Calculated properties

RPBE on rescaled r2SCAN geometries run on TaN (P-6m2), unsupported 2.94-nm-thick nanosheet with (11-20) faces, made, thickness of 20 atomic planes finished: largest local magnetic moment on any atom = 0.35 Bohr magnetons, algebraically smallest magnetic moment on any atom (largest moment defined as positive) = 0.00 Bohr magnetons, signed sum of atomic magnetic moments in the 40-atom cell = 0.86 Bohr magnetons
r2SCAN run on amorphous In-Zn oxide (In:Zn = 1:2), O atom (neighbours Zn at 1.94 Å (which has 5 O), Zn at 1.97 Å (4 O), Zn at 1.97 Å (5 O), Zn at 2.02 Å (4 O); 2.39 Å from the defect) at interstitial H (charge -1; as H on metal; nearest metals Zn at 1.7 Å, Zn at 1.7 Å, Zn at 2.6 Å, Zn at 2.7 Å and Zn at 2.9 Å) (remark: such values missed their lab check; a learned potential made the glass; usually not the lowest form at this charge; includes a lasting rearrangement of the glass) finished: C_Q (e²qQ/h) of ¹⁷O = 2.16 MHz, EFG asymmetry parameter η = 0.46
G0W0@ωB97X-D3(BJ)//ωB97X-D3(BJ) run on gaseous Si(vinyl)Cl, name: chloro(vinyl)silicon finished: EB of occupied level 1 (numbered from the HOMO, degenerate levels grouped) = 9.1 eV, EB of occupied level 2 (numbered from the HOMO, degenerate levels grouped) = 11.0 eV, EB of occupied level 3 (numbered from the HOMO, degenerate levels grouped) = 11.9 eV, EB of occupied level 4 (numbered from the HOMO, degenerate levels grouped) = 12.2 eV, EB of occupied level 5 (numbered from the HOMO, degenerate levels grouped) = 12.6 eV, EB of occupied level 6 (numbered from the HOMO, degenerate levels grouped) = 14.4 eV
r2SCAN run on ScAl (Pm-3m), Re diffusion via vacancies, on the Al sublattice, in a pair with one Al vacancy (remark: not checked against measurements) finished: Eb(solute–vacancy), with Eb > 0 for attraction = -0.06 eV
r2SCAN on HSE06 geometries run on alpha-quartz SiO2 (P3221), Ga on Si's site next to Ge on Si's site, charge 0, spin 1/2, about C1 symmetry, nucleus: Ga with 4 O at 1.75 to 2.01 Å, part of the defect, 2.01 Å from the atom with the most spin (remark: HSE06, which gave the structure, may spread the hole too far; the isotropic part lacks core polarization; in a test radical the isotropic part was over 25% off the all-electron value) finished: isotropic hyperfine parameter a(⁶⁹Ga) = -52.9 MHz, dipolar hyperfine coupling T(⁶⁹Ga) (A∥ = A_iso + 2T) = -1.87 MHz
HSE06 run on diamond-cubic Ge (Fd-3m), C–As defect pair (C_Ge–As_Ge), total spin moment of 1 μB in the 0 charge state and 0 μB in the -1 charge state (remark: the pair isn't bound at some charges) finished: (-/0) thermodynamic transition level above the valence band edge = 0.60 eV, (-/0) thermodynamic transition level below the conduction band edge = 0.19 eV
r2SCAN ΔSCF on r2SCAN+rVV10 geometries run on clean Mo(110) surface, C atom (in CH3O; bonded to 3 H and O) of reacted Si(nPr)(OMe)3 (split into C5H13O2Si (on Mo) and CH3O (on Mo)), adsorbed at an areal density of 0.65/nm² (remark: not checked against measurements; other products may be lower) finished: core-level C 1s binding-energy shift (relative to C bonded to 3 H and O in gaseous Si(nPr)(OMe)3, a mean over 3 such atoms, after adding the adsorbate-free surface's work function) = -1.35 eV, initial-state part of the C 1s shift (relative to C bonded to 3 H and O in gaseous Si(nPr)(OMe)3, a mean over 3 such atoms, after adding the adsorbate-free surface's work function) = 1.24 eV, final-state (screening) part of the C 1s shift (relative to C bonded to 3 H and O in gaseous Si(nPr)(OMe)3, a mean over 3 such atoms, after adding the adsorbate-free surface's work function) = -2.59 eV
HISS run on N on O's site near the interface of amorphous Al2O3 on amorphous InGaZn4O7, 2.3 Å into the amorphous Al2O3 from interface 1, at a site bonded to 4 Al (remark: one site in one model; includes a wider rearrangement of the stack; not converged with the cell's size; the same calculation in HSE06 missed its lab check) finished: effective correlation energy U for defect charge q = +4 = 1.64 eV